DFT results

| Formula | Symmetry | Theory | Result |
|---|---|---|---|
| TlInGeSe3 | P21/m | r²SCAN+rVV10 | Vzz(Ge) -7.48 ×10²¹ V/m²; Ge quadrupolar asymmetry parameter ηQ 0.09; magnitude of CQ(Ge) 35.5 MHz; frequency of the uppermost Ge NQR line 5.91 MHz |
| trigonal Cr4V2O9 | P-3c1 | r²SCAN+U | Bader volume averaged over Cr sites 7.7 Å^3; Bader volume averaged over V sites 7.8 Å^3; Bader volume averaged over O sites 11.3 Å^3 |
| monoclinic Na4SnSi2Se6 | C2 | DFT (r2SCAN) | E above hull 0.0 meV per atom; cohesive energy of the solid 3.43 eV atom⁻¹; crystal density 3.79 g/cm^3; heat of formation with spin-orbit effects included -0.963 eV atom⁻¹ |
| La2N | R-3m | r²SCAN+rVV10 | enthalpy of formation -1.05 eV atom⁻¹ |
| gillespite-type SrCrSi4O10 | - | r²SCAN+U | density-of-states mass of conduction electrons 0.66 mₑ; 300 K effective density of conduction-band states NC 1.3e+19 cm^-3; ΔE to next CB (same spin) 0.34 eV; density of states effective mass of holes 37 mₑ; effective DOS Nv (T = 300 K) 5.6e+21 cm^-3; energy separation to the next valence band of the same spin 0.00 eV |
| orthorhombic RhIrB | Fdd2 | DFT (r2SCAN) | m(Rh) 0.19 Bohr magnetons; m(Ir) 0.05 Bohr magnetons |
| trigonal Cs2PdC2 | P-3m1 | DFT (r2SCAN) | density-of-states mass of conduction electrons 1.2 mₑ; 300 K effective density of conduction-band states NC 3.4e+19 cm^-3; spacing of the two lowest CBs 0.00 eV; hole effective mass mp* 0.76 mₑ; density of states effective mass of holes 5.6 mₑ; effective DOS Nv (T = 300 K) 3.4e+20 cm^-3 |
| triclinic C19H14Au2Cl2NP | P-1 | r²SCAN+rVV10 | distance between the nearest hydrogen and carbon atoms 1.08 Å; distance between the nearest nitrogen and carbon atoms 1.16 Å; nearest-neighbour C–C distance 1.39 Å; distance between the nearest carbon and phosphorus atoms 1.80 Å; distance between the nearest gold and carbon atoms 1.90 Å; distance between the nearest gold and phosphorus atoms 2.23 Å |
| orthorhombic GaOF | Fddd | DFT (r2SCAN) | gallium 4s occupation number per atom 0.5; Ga 4s-band center vs. VBM (occupied states) -6.00 eV; gallium 4p occupation number per atom 0.7; Ga 4p-band center vs. VBM (occupied states) -4.05 eV; oxygen 2p occupation number per atom 4.9; O 2p-band center vs. VBM (occupied states) -2.51 eV |
| tetragonal MgTaCo2 | P4/mmm | DFT (r2SCAN) | incompressibility 116 GPa |
| monoclinic Ba3Zn2In2 | C2/m | DFT (r2SCAN) | ε2 at 3 eV excluding the intraband (Drude) term 8.0; ε2 at 5 eV excluding the intraband (Drude) term 3.7 |
| monoclinic La4Rh2Cu | Cm | DFT (r2SCAN) | La 5d projected DOS at the Fermi level (states/eV per La atom) 0.89; La 4f projected DOS at the Fermi level (states/eV per La atom) 0.075; Rh 4d projected DOS at the Fermi level (states/eV per Rh atom) 0.17; Cu 3d projected DOS at the Fermi level (states/eV per Cu atom) 0.059 |